Calculated properties

1. monoclinic tin tantalum niobium oxide SnTaNbO₆ in Cm, no. 8, -0.5% (001) biaxial strain: SevenNet-l3i5 (machine-learned potential) energy relative to the unstrained cell 0.430 meV/atom, mean in-plane stress, positive in tension -0.921 GPa
2. CoPt8 in I4/mmm, at 15 GPa: LDA density of states within about 0.2 eV of the Fermi level 1.399 states/eV per atom, spin polarisation near the Fermi level -33.22 %, largest spin moment on one atom 1.934 μB
3. trigonal PtZn₂ intermetallic in P-3m1, no. 164, in the PtAu₂ lattice: PBEsol+SOC density of states within about 0.2 eV of the Fermi level 0.483 states/eV per atom, mean Fermi velocity 7.003 10⁵ m/s
4. Na2Al2Po3Te in Fmm2: PBEsol+SOC calculated band gap 0.61 eV
5. trigonal RbNaTeCl₆ in P312, no. 149, -3.6% uniaxial deformation along [1-100], cell otherwise fixed: PET-OMat-S (machine-learned potential) energy relative to the unstrained cell 2.618 meV/atom, uniaxial stress, positive in tension -0.675 GPa
6. MgZnS2 in P3m1, at 4 GPa: PBEsol+D3(BJ) calculated band gap 2.69 eV
7. CrPtPdCu in F222: optPBE-vdW volume 14.2 Å³ per atom
8. monoclinic Be₂Si₂PSb₃ in C2, no. 5: PBEsol0+SOC (remark: without LO-TO splitting) highest zone-center phonon 580 cm⁻¹
9. monoclinic vanadium cadmium chloride V₂CdCl₆ in C2/m, no. 12: PBEsol (remark: not the ground state; doubtful) hole mass (harmonic mean over directions) 5.140 m_e
10. orthorhombic Zn₃S₂Se in Pmn2₁, no. 31: HSE06 calculated band gap 2.75 eV
11. trigonal Na₂TeI₆ in P-31m, no. 162: r²SCAN+D3(BJ) lowest optical phonon at the zone centre (negative if imaginary) 22.44 cm⁻¹
12. tetragonal Y₂Sc₂Si₂N in I4/mmm, no. 139: PET-OMat-S (machine-learned potential) bulk modulus 93 GPa
13. cubic strontium tin fluoride SrSnF₆ in Fm-3m, no. 225: PET-MAD-S 1.6 (machine-learned potential) volume 21.0 Å³ per atom
14. orthorhombic HfPb₂GeO₈ in Cmm2, no. 35: r2SCAN electron effective mass 0.22 electron masses
15. tetragonal calcium aluminum telluride CaAl₂Te₄ in I422, no. 97: r2SCAN formation energy -0.92 eV per atom
16. orthorhombic Zr₂MgAl intermetallic in Pmmm, no. 47, in the Zr₂ZnAl lattice: HSE06 density of states within about 0.2 eV of the Fermi level 0.561 states/eV per atom, mean Fermi velocity 3.677 10⁵ m/s
17. cubic aluminum telluride AlTe in Fm-3m, no. 225: PET-MAD-S 1.6 (machine-learned potential) highest zone-centre vibration of the computed cell 184.9 cm⁻¹
18. ZrO2 in P42/nmc: HSE06 calculated band gap 5.71 eV; vs experimental value: band gap = 5.8 eV (tetragonal)
19. rhombohedral titanium niobium carbide Ti₇NbC₄ in R3m, no. 160: PBEsol bulk modulus 148 GPa
20. orthorhombic rubidium gold iodide Rb₂AuI in Cmcm, no. 63: PET-MAD-S 1.6 (machine-learned potential) shear modulus (Hill average) 6.90 GPa, Young's modulus (Hill average) 17.11 GPa, Poisson's ratio (Hill average) 0.241, longitudinal speed of sound in a polycrystal 2.065 km/s, transverse speed of sound in a polycrystal 1.207 km/s, elastic Debye temperature 113.4 K
21. tetragonal Sr₂MnO₂F₂ in I4/mmm, no. 139, in the Sr₂CuO₂F₂ lattice: HSE06 density of states within about 0.2 eV of the Fermi level 0.076 states/eV per atom, spin polarisation near the Fermi level -34.14 %
22. tetragonal VWAl intermetallic in I4mm, no. 107: HSE06 (remark: doubtful: it includes the strain energy of another functional's geometry) formation energy -0.19 eV per atom
23. tetragonal Ga₂AlPAs₂ in I-4m2, no. 119, external pressure of 2 GPa: HSE06 calculated smallest direct gap 2.244 eV
24. hexagonal titanium selenide Ti₂Se in P6₃/mmc, no. 194, -2.4% (0001) biaxial strain: SevenNet-l3i5 (machine-learned potential) energy relative to the unstrained cell 10.53 meV/atom, mean in-plane stress, positive in tension -4.026 GPa